Within rev-vdW-DF2, CuSnAl2S5 (P3m1) (at 8 GPa) is found to have an average DOS within approximately ±0.2 eV of the Fermi level of 0.331 states/eV per atom.